* SnS<sub>2</sub> in Ibam: r2SCAN+rVV10 distance to the next valence band 0.05 eV
* W<sub>2</sub>MoTe<sub>6</sub> in P-6m2: r2SCAN+rVV10 distance to the next valence band 0.00 eV